1. Fe3Ni3C2 (No. 5): DFT (PBEsol) minimum first-shell distance around Fe 1.876 Å, maximum first-shell Fe–neighbour separation r_max 1.885 Å